We ran PBEsol on a 6-atom Nb cluster on a single sheet of h-BN (most stable structure located, not reacted with the substrate) (remark: the same calculation in r2SCAN+rVV10 missed its lab check) and found that its binding energy per atom against isolated adatoms (positive if bound) is 3.89 eV, its energy to detach one atom as an isolated adatom is 4.73 eV, its energy per atom relative to the bulk metal is 2.69 eV, its energy to split into adsorbed clusters of 4 and 2 atoms is 4.94 eV and its energy to split into adsorbed clusters of 3 and 3 atoms is 3.06 eV.

We ran PBE0-D3(BJ)//ωB97X-D3(BJ) on gaseous HONO (name: nitrous acid) and found that its vertical ionization energy is 11.47 eV and its adiabatic ionization energy is 10.65 eV.

We ran r2SCAN on the vacancy-type Frank partial dislocation in gallium monophosphide (GaP) (F-43m) (Burgers vector 1/3⟨111⟩, line along ⟨110⟩, fault plane (111), core structure: 5/7 ring, with every atom fourfold, dipole array with cores 16 Å apart) (remark: this method missed its lab check; the cell has little or no gap, so it may not be converged; the structures' cores lie at unlike spacings) and found that its core energy above that of the lowest structure in r2SCAN (mean of the Ga and P cores) is 0.176 eV/Å.

We ran RPBE on rescaled rev-vdW-DF2 geometries on substitutional Cu at the Al site 4.1 Å below the Al/Co-terminated CoAl(110) surface (remark: the same calculation in rev-vdW-DF2 missed its lab check on pure metals) and found that its substitution energy (Cu taken from solid Cu, Al returned to solid Al) is 1.75 eV.

We ran r²SCAN+rVV10 on a Hf atom (in Br3Hf; bonded to 3 Br, and to 2 O of the surface) of the adsorbed product of the step O-H* + HfBr4 → O-HfBr3* + HBr on α-cristobalite SiO2(101) with 4.9 single silanols per nm² (coverage 0.61 per nm²) (remark: the product may have lower forms) and found that its shortest bond length Hf-Br is 2.48 Å, its longest bond length Hf-Br is 2.54 Å, its shortest bond length Hf-O (to the surface) is 1.92 Å, its longest bond length Hf-O (to the surface) is 2.34 Å and its height above the adsorbate-free surface's top heavy atom is 1.2 Å.

When an O atom (bonded to 1 In and 4 Zn at 1.96 to 2.40 Å) in amorphous InGaZnO4 (cooled at 3 K/ps) (defect-free, quenched sample 5) is calculated with r2SCAN (remark: such values missed their lab check; a learned potential made the glass), the quadrupole coupling C_Q of ¹⁷O is -2.10 MHz and the field-gradient asymmetry η is 0.78.

We ran rev-vdW-DF2//r²SCAN+rVV10 on bis(ethylcyclopentadienyl)ruthenium adsorbed on a full inhibitor layer of trichloro(propyl)silane (bound by Si(nPr)Cl3 → SiC3H7Cl2* + Cl*; 2.0 per nm²), less one molecule per cell, on bare Cu(111) (1.48 nm² cell) (remark: not checked against measurements) and found that its molecular adsorption energy (negative if bound) is -1.07 eV.

When the gas-phase reaction GaCl2(NiPr2) → GaCl2(NHiPr) + propene is calculated with ωB97M(2)//PBE0-D3(BJ) (remark: not checked against measurements), the activation enthalpy at 298 K (one step) is 296.5 kJ/mol.

When antiperovskite La3InC (r2SCAN-optimized geometry) is calculated with HSE06, the ballistic conductance per area (across the (001) plane) is 0.145 ×10¹⁵ S/m², the ballistic conductance per area (across the (110) plane) is 0.141 ×10¹⁵ S/m² and the ballistic conductance per area (across the (111) plane) is 0.142 ×10¹⁵ S/m².

We ran LAK on r²SCAN geometries on an In atom (bonded to 4 O; 3.74 Å from the defect) at an O vacancy (charge +2; the missing O was bonded to 2 In and 2 Zn; nearest metals Zn at 1.9 Å, In at 2.2 Å, In at 2.3 Å, Zn at 2.6 Å and Ga at 3.2 Å) in a-InGaZnO (In:Ga:Zn = 5:1:6) (remark: such values missed their lab check, which had only other elements; a learned potential made the glass) and found that its quadrupole coupling C_Q of ¹¹⁵In is 190 MHz.

When anatase TiO2:Sr,F (1 Sr replacing Ti, 2 F replacing O, 8-formula-unit cell) (lowest in energy of the arrangements tried, cell shape and volume relaxed) is calculated with LDA (remark: the same calculation in r2SCAN+rVV10 missed its lab check; these methods wrongly put other TiO2 phases below rutile), the energy relative to the rutile phase is -130.5 meV per formula unit.

We ran HSE06 on a potassium dopant on a zirconium site in m-zirconium(IV) oxide (remark: the carriers may be the host's own; a charge may not be stable; the host's gap may be too narrow) and found that its transition level above valence band (+1/0) is 0.65 eV and its transition level below conduction band (+1/0) is 4.62 eV.

We ran rev-vdW-DF2 on Cl atom transfer from adsorbed SiClF2 to the Si-terminated NbSi2(10-12) surface, leaving SiF2* (remark: this method missed its lab check) and found that its activation barrier from the adsorbed reactant is 0.15 eV.

We ran PBEsol on the (310) surface plane of elemental tantalum (Ta) (Im-3m) (unreconstructed (110) vicinal) (remark: not checked against measurements) and found that its surface energy is 2.80 J/m². In experiments on Ta (bcc, Im-3m), the mean surface energy is 2.8 J/m².

We ran r²SCAN+rVV10//rev-vdW-DF2 on SiH3N(CH3)2 adsorbed on Si-terminated PtSi(011) (axes b < a < c) (remark: the same calculation in rev-vdW-DF2 missed its lab check) and found that its adsorption energy (negative if bound) is -1.63 eV and its formation energy (against CH4(g), NH3(g), SiH4(g) and H2(g)) is 0.23 eV.

We ran HSE06 on r²SCAN+rVV10 geometries on Gd-doped layered hexagonal AlN (33.3% of cation sites, layers held flat) (Al32Gd16N48 SQS supercell, one configuration, coherent with wurtzite (0001) at +2% biaxial strain) (remark: not checked against measurements) and found that its energy relative to the wurtzite film is 279.2 meV per formula unit.